Computed values

With LAK on r2SCAN geometries, we obtain for a Ga atom (bonded to 4 O; 2.44 Å from the defect) at an O vacancy holding one H (charge -1; as H on metal; the missing O was bonded to 2 In and 2 Ga; nearest metals In at 1.5 Å, Zn at 1.7 Å, In at 2.3 Å, Ga at 2.8 Å and Ga at 3.7 Å) in amorphous In-Ga-Zn oxide (In:Ga:Zn = 4:2:3) (remark: such values missed their lab check; a learned potential made the glass; metals trap two of the electrons, and in HSE06 such forms are almost never as stable as charge +1) a ⁷¹Ga NMR quadrupolar coupling parameter C_Q of 19.6 MHz.
With scalar-relativistic r2SCAN, we obtain for an isolated pair of neutral Ti and Rh atoms (lowest electronic state found, positive if the Rh end is positive) a dipole moment at a separation of 0.6 Å of -3.08 D, a dipole moment at a separation of 0.7 Å of -2.40 D, a dipole moment at a separation of 0.8 Å of -2.36 D, a dipole moment at a separation of 0.9 Å of -2.82 D, a dipole moment at a separation of 1 Å of -3.22 D and a dipole moment at a separation of 1.1 Å of -3.27 D.
With r2SCAN+rVV10, we obtain for Si dangling-bond defect of the Si_2O≡Si type near the interface of SiO2 on Si(001) (1.2 Å into the Si from interface 1, total charge 0, reaction: Si• + H2O → Si-OH + H) (remark: one path at one site in one model; the released atom ends up bonded, not free; an end point may not be fully relaxed; the path dips below its start; not checked against measurements) an initial-state energy, EIS, with the lone neutral dangling bond and H2O in the gas phase as the energy zero of -0.52 eV.
With CCSD(T)//ωB97X-D3(BJ), we obtain for gaseous Si2H3 (name: disilenyl radical) (remark: not checked against measurements) an EA_v of 2.24 eV and an anion vertical detachment energy of 2.36 eV.
With r2SCAN+rVV10, we obtain for a free-standing (10-10) film of 6 cation layers cut from wurtzite (P63mc) ZnO (2×1 cell, with 1 NH3 taken up on each face per 34 Å² cell) (remark: not checked against measurements) a surface energy γ (mean of both faces, relative to the crystal and free NH3 at 0 K) of 0.63 J m-2, an energy relative to bulk wurtzite (P63mc) and isolated NH3 at 0 K of 109.8 meV per cation and a binding energy per adsorbed NH3 relative to the pristine film (negative for favorable binding) of -1.393 eV.
With optB88-vdW//rev-vdW-DF2, we obtain for NH3* on NH-precovered Rh(111), 6.0 NH nm⁻² (in-plane cell area 1.01 nm²) (remark: the same calculation in rev-vdW-DF2 missed its lab check on clean surfaces) an E_ads (negative if bound) of -0.70 eV and a ΔΔE_ads vs. clean surface (positive = weaker binding) of 0.43 eV.
With r2SCAN on HSE06 geometries, we obtain for an As_O center in monoclinic ZrO2 (S = 1/2 center of charge 0 and roughly C1 symmetry, on the O site coordinated by 3 Zr at 2.09 Å on average) (remark: this charge is never the stable one) a net spin magnetization summed over all As sites of 0.55 electrons, a net spin magnetization summed over all O sites of 0.33 electrons and a net spin magnetization summed over all Zr sites of 0.12 electrons.
With HSE06 ΔSCF on r2SCAN geometries, we obtain for an O atom (of a hydroxyl; neighbours In at 2.17 Å (which has 6 O), In at 2.25 Å (6 O), In at 2.29 Å (6 O); H at 0.967 Å; 0.97 Å from the defect) at interstitial H (charge +1; as a hydroxyl; nearest metals In at 2.7 Å, In at 2.7 Å, In at 2.8 Å, In at 3.2 Å and Ga at 3.4 Å) in amorphous oxide with a metal composition of In:Ga:Zn = 2:1:1 (remark: a learned potential made the glass; without the cell's charged background, about 0.2 eV higher per unit of positive charge) an O 1s binding energy relative to the average for oxygen in the defect-free film of 2.23 eV.
With r2SCAN+rVV10, we obtain for a free-standing (101) film of 8 cation layers cut from polar orthorhombic (Pca21) Hf0.5Zr0.5O2 (polar axis c, Hf and Zr in alternate planes, 1×2 cell, with 3 × (F⁻ added on the positive face and O replaced by F on the negative face) per 74 Å² cell) (remark: not checked against measurements) a mean bond length of F bound to 1 cation (at the polarization's negative face) of 1.92 Å, a mean Bader charge of F bound to 1 cation (at the polarization's negative face) of -0.71 e, a mean cation–F bond length for 2-coordinate F on the negatively polarized surface of 2.17 Å, a Bader charge averaged over F atoms bound to 2 cations on the face with negative polarization charge of -0.79 e, a mean cation–O bond length for 3-coordinate O on the negatively polarized surface of 2.13 Å and a Bader charge averaged over O atoms bound to 3 cations on the face with negative polarization charge of -1.31 e.
With r2SCAN+rVV10, we obtain for (Al_Hf, V_O) defect pair at the 180° domain wall parallel to (100) in the polar orthorhombic Pca2₁ phase of HfO2 (with the tetragonal pattern reversed and the polar layers in register, charge +1, defect at (0, 0, 0) and (-0.25, -0.25, 0.25) of the non-polar parent's cell, 3-fold O site, one defect per 51 Å² of wall) (remark: not checked against measurements; the wall slides freely from some places; uncorrected for its images' field, which can attract the wall) a trapping energy of the defect at the domain wall, positive if attractive of 0.747 eV.
Calculations on the reaction SiH2(g) + H* → SiH3* (insertion in a surface bond) at a surface Si atom at a step's edge on H-passivated Si(001)-(2×1) with nonrebonded SB step edges (A = 4.73 nm² per surface cell) with rev-vdW-DF2//r2SCAN+rVV10 (remark: not checked against measurements; a structure isn't fully relaxed) yield an adsorption energy before reaction (negative if bound) of -1.09 eV and a reaction energy ΔE, separated reactants → product of -2.58 eV.
With r²SCAN, we obtain for H interstitial in 2:3:1 (In:Ga:Zn) amorphous In-Ga-Zn oxide (charge +1 (hydroxyl), O–In bond lengths 2.23, 2.26 and 2.40 Å, H to next O 1.94 Å) (remark: a learned potential made the glass; this method's wavenumbers just missed their lab check) a harmonic wavenumber of the O–H stretching mode of 3400 cm^-1, a length of the O–H bond of 0.984 Å and a Bader charge of the hydrogen atom of 0.60 e.
With r²SCAN, we obtain for an O atom (bonded to 2 Ga and 1 Zn; 3.09 Å from the defect) at an O vacancy (charge +2; the missing O was bonded to 2 Ga and 1 Zn; nearest metals Zn at 1.6 Å, Ga at 2.3 Å, Ga at 2.3 Å, Ga at 2.6 Å and Ga at 3.2 Å) in amorphous InGaZnO4 (a-InGaZnO4) (remark: not checked against measurements; a learned potential made the glass; without the cell's charged background, about 0.2 eV higher per unit of positive charge; with the core hole its sign may differ) an initial-state chemical shift of the O 1s binding energy from its mean in the defect-free film of 0.01 eV and an initial-state chemical shift of the O 1s XPS binding energy from the same atom's defect-free value of -0.08 eV.
Calculations on the reaction [S]* + TaCl5 → Cl* + [S]TaCl4* at a full inhibitor layer of butanethiol (bound by BuSH → C4H9* + S* + ½ H2; 2.7 per nm²) on clean tungsten (110) surface (1.48 nm² supercell, gas pressure 10 Pa) with transition-state theory on r2SCAN+rVV10 (remark: not checked against measurements; an unconfirmed saddle; the product can fall back, so it assumes a further step that takes 1 s; the separated products may be too high; with estimated vibrations) yield a log10 of the net rate per site in s⁻¹ at 250 °C, for this reaction in the absence of competing ones of -11.2, a log10 of the net rate per site in s⁻¹ at 400 °C, for this reaction in the absence of competing ones of -11.9 and a log10 of the net rate per site in s⁻¹ at 550 °C, for this reaction in the absence of competing ones of -12.3.
With r2SCAN+rVV10, we obtain for polar orthorhombic (Pca21) Hf0.5Zr0.5O2 with Ca on 3.12% of the cation sites and compensating vacancies on 1.56% of the O sites ((001) film at +2% biaxial strain, one quasi-random Zr16Hf15CaO63 cell, single domain, axis 1 the long one and 3 along the polarization as counted from fluorite) (remark: not checked against measurements) a stiffness coefficient C44 of 82 GPa, a stiffness coefficient C55 of 67 GPa and a stiffness coefficient C66 of 99 GPa.
With transition-state theory on optB88-vdW//r2SCAN+rVV10, we obtain for the reaction O-H* + Ru(tmm)(CO)3 → O-Ru(CO)3(tmm·H)* (Ru(tmm)(CO)3 = tricarbonyl(trimethylenemethane)ruthenium) at a full inhibitor layer of pivalic acid (bound by tBuCOOH + OH* → C5H9O2* + H2O; 0.7 per nm²) on amorphous SiO2 with a methylated surface, used as a model of SiOCH, having 2.8 Si-CH3 and 1.4 OH per square nanometer (1.45 nm² supercell, gas pressure 10 Pa) (remark: not checked against measurements; one patch of a glass that a learned potential made; the product can fall back, so it assumes a further step that takes 1 s; the slab may have a lower form; with estimated vibrations) a log10 of the net rate per site in s⁻¹ at 150 °C, for this reaction in the absence of competing ones of -10.4, a log10 of the net rate per site in s⁻¹ at 250 °C, for this reaction in the absence of competing ones of -11.1 and a log10 of the net rate per site in s⁻¹ at 350 °C, for this reaction in the absence of competing ones of -11.5.